Calculated properties

Crystal, Symmetry, System, Functional, Result
La2RhIrGe2, P-4m2, -, DFT-r2SCAN, density 9.00 g/cm³; energy above competing phases 60 meV/atom; cohesive energy 5.60 eV/atom; states at Fermi level 0.50 per eV per atom
AlSeCl7, #160, -, r2SCAN+rVV10, density 2.18 g/cm³; energy above competing phases 23 meV/atom; cohesive energy 2.83 eV/atom
K3RbS2, #224, -, DFT-r2SCAN, density 2.09 g/cm³; energy above competing phases 13 meV/atom; cohesive energy 2.78 eV/atom
ZnK2Ge3, #191, non-spin-polarized, DFT-r2SCAN, density 3.64 g/cm³; cohesive energy 2.67 eV/atom; states at Fermi level 0.23 per eV per atom